DFT results

Crystal & System & Method & Remark & Result \\
\hline
polar orthorhombic (Pca21) ZrO2 with Ge on 6.25% of the cation sites & (001) film at -3% biaxial strain, one quasi-random Zr30Ge2O64 cell & r2SCAN+rVV10 & not checked against measurements & a-axis lattice constant 5.137 angstrom; lattice parameter b 4.891 angstrom; lattice constant c 5.169 angstrom \\
wurtzite GaN with Er on 16.7% of the cation sites & stress-free, one quasi-random Ga40Er8N48 cell & r2SCAN+rVV10 & not checked against measurements & a-axis lattice constant 3.278 angstrom; lattice constant c 5.240 angstrom \\
SrTiO$_{3}$ (perovskite, 4 f.u.) with Y-for-Ti substitution (×1) and interstitial H (×1) & most favorable arrangement found, cell and ions relaxed, space group P1, referred to pseudo-cubic axes a ≤ b ≤ c & DFT (LDA) & not checked against measurements & a-axis lattice constant 3.860 angstrom; b 3.921 angstrom; lattice parameter c 4.099 angstrom; V$_{cell}$/Z 62.04 Å^3; average M–X–M angle between connected octahedra 162.6 degrees; maximum absolute deviation of the lattice angles α, β, γ from 90° 0.6 degrees \\
wurtzite Al0.75Sc0.25N with Hf on 12.5% of the cation sites and compensating vacancies on 4.17% of the cation sites & stress-free, one quasi-random Al28Sc12Hf6N48 cell & DFT (LDA) & not checked against measurements & a-axis lattice constant 3.320 angstrom; lattice constant c 4.734 angstrom \\
Pca2₁ Hf$_{0.5}$Zr$_{0.5}$O$_{2}$ with 3.12% Ba on cation sites, compensated by vacancies on 1.56% of O sites & (001) film, equibiaxial strain +1%, one SQS realization, cell contents Zr$_{16}$Hf$_{15}$BaO$_{63}$ & DFT-PBEsol & not checked against measurements & a-axis lattice constant 5.315 angstrom; lattice parameter b 5.088 angstrom; lattice constant c 5.052 angstrom \\
layered hexagonal (held flat) AlN with Zn on 8.33% of the cation sites and O on 8.33% of the anion sites & stress-free, one quasi-random Al44Zn4N44O4 cell & DFT-PBEsol & not checked against measurements & a-axis lattice constant 3.308 angstrom; lattice constant c 4.183 angstrom \\
polar orthorhombic (Pca21) HfO2 with Y on 6.25% of the cation sites and compensating vacancies on 1.56% of the O sites & (001) film at -2% biaxial strain, one quasi-random Hf30Y2O63 cell & DFT (LDA) & not checked against measurements & a-axis lattice constant 5.090 angstrom; lattice parameter b 4.893 angstrom; lattice constant c 5.100 angstrom \\
Pca2₁ Hf$_{0.5}$Zr$_{0.5}$O$_{2}$ with 6.25% B on cation sites, compensated by vacancies on 1.56% of O sites & zero external stress, random alloy modelled by one Hf$_{15}$Zr$_{15}$B$_{2}$O$_{63}$ SQS & DFT (LDA) & not checked against measurements & a-axis lattice constant 5.185 angstrom; lattice parameter b 5.013 angstrom; lattice constant c 5.009 angstrom \\
rock-salt-structured MgO with Mg-site Be substitution (12 in 16 f.u.) & most favorable arrangement found, cell and ions relaxed, space group I4132, referred to pseudo-cubic axes a ≤ b ≤ c & DFT (LDA) & not checked against measurements; the rock-salt cell is probably only metastable; the structure is a saddle, not a minimum & a-axis lattice constant 3.753 angstrom; b 3.753 angstrom; lattice parameter c 3.753 angstrom; V$_{cell}$/Z 13.21 Å^3 \\
orthorhombic Pca2_1 ZrO$_{2}$ with Y and Ti on 12.5% and 6.25% of the cation sites and compensating V_O on 3.12% of the O sites & zero external stress, random alloy modelled by one Zr$_{26}$Y$_{4}$Ti$_{2}$O$_{62}$ SQS & r2SCAN+rVV10 & not checked against measurements; the polar phase is strongly distorted & a-axis lattice constant 5.228 angstrom; lattice parameter b 5.106 angstrom; lattice constant c 5.112 angstrom \\
rutile TiO$_{2}$–SiO$_{2}$ with (001) superlattice ordering & layers alternately 3 and 3 cation planes thick, stress-free, space group Amm2, a ≤ b in the ideal rutile setting & DFT (LDA) & not checked against measurements & a-axis lattice constant 4.337 angstrom; b 4.337 angstrom; lattice parameter c 2.832 angstrom; V$_{cell}$/Z 26.64 Å^3; maximum absolute deviation of the lattice angles α, β, γ from 90° 0.4 degrees \\
a random fcc Ag0.917Mg0.083 alloy & - & DFT-r2SCAN & - & lattice parameter (a) 4.110 angstrom; mean Ag-Ag bond length 2.907 angstrom; average Ag-Mg bond length 2.901 angstrom; mean Mg-Mg bond length 3.021 angstrom \\